Computed values

## aluminum tantalate (C2/m)
r²SCAN+rVV10 results
lowest optical vibration: 97 cm⁻¹
highest vibration at Γ, with the longitudinal shift: 1060 cm⁻¹
total width of the hyperbolic ranges: 597 cm⁻¹
lowest polar vibration: 207 cm⁻¹

## Ba2BiBrCl6 (Immm)
r²SCAN+rVV10 results
lowest optical vibration: -22 cm⁻¹
top vibration frequency: 248 cm⁻¹

## Ag2BaNa2Se3 (P-4m2)
r²SCAN+rVV10 results
lowest optical vibration: 42 cm⁻¹
highest vibration at Γ, with the longitudinal shift: 250 cm⁻¹
frequency of Ba in step with its own copies: 62 cm⁻¹

## lithium fluorosulfonate (C2/m)
r²SCAN+rVV10 results
lowest optical vibration: 21 cm⁻¹
highest vibration at Γ, with the longitudinal shift: 1413 cm⁻¹
frequency of Li in step with its own copies: 409 cm⁻¹

## ClGeN (Pmmn)
r²SCAN+D4 results
lowest optical vibration: 102 cm⁻¹
highest vibration at Γ, with the longitudinal shift: 879 cm⁻¹
total width of the hyperbolic ranges: 429 cm⁻¹

## Ag2KS4Sb (I-42m)
r²SCAN+rVV10 results
lowest optical vibration: -10 cm⁻¹
highest vibration at Γ, with the longitudinal shift: 391 cm⁻¹

## hexagonal GeSb2Te4 (R-3m)
r²SCAN+rVV10 results
lowest optical vibration: 14 cm⁻¹
highest vibration at Γ, with the longitudinal shift: 173 cm⁻¹

## calcium tantalum oxynitride (P2_12_12_1)
r²SCAN+rVV10 results
lowest optical vibration: 76 cm⁻¹
highest vibration at Γ, with the longitudinal shift: 1009 cm⁻¹
total width of the hyperbolic ranges: 648 cm⁻¹
lowest polar vibration: 101 cm⁻¹

## LiS8Sb5 (P-1)
r²SCAN+rVV10 results
lowest optical vibration: 32 cm⁻¹
highest vibration at Γ, with the longitudinal shift: 412 cm⁻¹

## F6LiRb2Tl (Fm-3m)
DFT-r2SCAN results
lowest optical vibration: 80 cm⁻¹
lowest polar vibration: 95 cm⁻¹
width of negative permittivity between 30 and 330 cm⁻¹: 102 cm⁻¹

## PbBi2Se4 (R-3m)
r²SCAN+rVV10 results
lowest optical vibration: 30 cm⁻¹
highest vibration at Γ, with the longitudinal shift: 178 cm⁻¹

## galena (lead sulfide)
r²SCAN+rVV10 results
lowest optical vibration: 61 cm⁻¹
highest vibration at Γ, with the longitudinal shift: 225 cm⁻¹